First-principles data

| formula | symmetry | functional | remark | highest zone-center phonon frequency [cm⁻¹] |
|---|---|---|---|---|
| orthorhombic LiCl·H2O | Cmcm | DFT-r2SCAN | without LO-TO splitting | 3520 |